As measured, MnSnO3 (perovskite structure, Pnma) has a bulk modulus of 196 GPa (powder, isothermal, zero-pressure value from 7-20 GPa data, derivative assumed 4, static compression). r2SCAN+U gives manganese metastannate (MnSnO3) [R3c] a shear modulus of 81.4 GPa, a Young's modulus of 212 GPa, a Poisson ratio of 0.30, a density of 6.23 g/cm³, a hydrostatic bulk modulus of 178 GPa and a universal anisotropy index of 0.05.
r2SCAN shifted to the HSE06 gap + SOC predicts that Cl8Pb2Th [Cm] has an onset of direct absorption at 1 per μm of 4.07 eV, a computed onset above band gap of 0.28 eV, an onset of direct absorption at 10 per μm of 4.32 eV, a direct absorption at 589 nm of 0.00 per μm and an efficiency of an ideal solar cell 0.5 μm thick by direct absorption of 0.0 %.
r2SCAN predicts that CNi6Zn2 [Fm-3m] (remark: metallic, and in good metals electrons carry most of the heat) has an electronic thermal conductivity by Wiedemann Franz at 300 K of 52 W/(m K), a bulk over shear modulus of 2.48, a longitudinal sound speed of 6.04 km/s, a transverse sound speed of 3.09 km/s, a mean sound speed of 3.46 km/s, a Debye temperature of 471 K and a minimum lattice thermal conductivity of 1.4 W/(m K).
r2SCAN+rVV10 gives Tl2MgNpSe4 [P2/m] a distance to the next valence band of its spin of 0.42 eV.
r2SCAN gives CaLa2Sr [R3m] a states at the Fermi level per eV per atom of its element (Sr 4d) of 0.71, a states at the Fermi level per eV per atom of its element (Ca 3d) of 0.38, a states at the Fermi level per eV per atom of its element (La 5d) of 0.70 and a states at the Fermi level per eV per atom of its element (La 4f) of 0.076.
r2SCAN+rVV10 shifted to the HSE06 gap predicts that ZnIn2Cl8 [C2/m] has an onset of direct absorption at 1 per μm of 4.59 eV, a computed onset above band gap of 0.32 eV, an onset of direct absorption at 10 per μm of 6.08 eV, a direct absorption at 589 nm of 0.00 per μm and an efficiency of an ideal solar cell 0.5 μm thick by direct absorption of 0.0 %.
r2SCAN predicts that YSc6Zr [P-6m2] has an interband ε2 (0.5 eV) of 48, an interband ε2 (0.75 eV) of 27, an interband ε2 (1 eV) of 25, an interband ε2 (1.25 eV) of 24, an interband ε2 (1.5 eV) of 23 and an interband ε2 (2 eV) of 21.
r2SCAN gives IrLa3Rh2 [C2/m] a mean Bader charge (La) of 1.34 e, a mean Bader charge (Rh) of -1.24 e and a mean Bader charge (Ir) of -1.55 e.